{"compound": "wurtzite AlN", "space_group": "P63mc", "system": "Li on Al's site next to Sc on Al's site, charge 0, spin 1, about Cs symmetry, nucleus: Al with 4 N at 1.87 to 1.88 Å, 1.88 Å from the atom with the most spin, mean of 2 alike", "method": "HSE06", "remark": "the isotropic part lacks core polarization", "smallest-magnitude principal component of A(²⁷Al) [MHz]": -12.7, "principal ²⁷Al hyperfine coupling of second-largest magnitude [MHz]": -14.0, "largest-magnitude principal component of A(²⁷Al) [MHz]": -14.2}
{"compound": "alpha-Al₂O₃", "system": "(Hf_Al + Zr_Al) complex, charge +1, spin 1/2, about C3 symmetry, nucleus: Al with 6 O at 1.81 to 1.99 Å, 2.93 Å from the atom with the most spin, mean of 3 alike", "method": "HSE06", "remark": "the isotropic part lacks core polarization", "smallest-magnitude principal component of A(²⁷Al) [MHz]": 3.00, "principal ²⁷Al hyperfine coupling of second-largest magnitude [MHz]": 3.19, "largest-magnitude principal component of A(²⁷Al) [MHz]": 4.37}
{"compound": "orthorhombic HfO₂", "space_group": "No. 29", "system": "(Al_Hf + Al_Hf) complex, charge -1, spin 1/2, about C1 symmetry, nucleus: Al with 6 O at 1.86 to 2.03 Å, part of the defect, 1.86 Å from the atom with the most spin", "method": "HSE06", "remark": "this charge is never the stable one; the electron may be partly the host's own; the isotropic part lacks core polarization", "smallest-magnitude principal component of A(²⁷Al) [MHz]": -28.5, "principal ²⁷Al hyperfine coupling of second-largest magnitude [MHz]": -32.4, "largest-magnitude principal component of A(²⁷Al) [MHz]": -32.5}
{"compound": "HfSiO4", "space_group": "I41/amd", "system": "Al on Si's site next to Ti on Hf's site, charge +1, spin 1, about C1 symmetry, nucleus: Al with 4 O at 1.69 to 1.80 Å, part of the defect, 1.8 Å from the atom with the most spin", "method": "HSE06", "remark": "the isotropic part lacks core polarization", "smallest-magnitude principal component of A(²⁷Al) [MHz]": -19.8, "principal ²⁷Al hyperfine coupling of second-largest magnitude [MHz]": -21.5, "largest-magnitude principal component of A(²⁷Al) [MHz]": -22.4}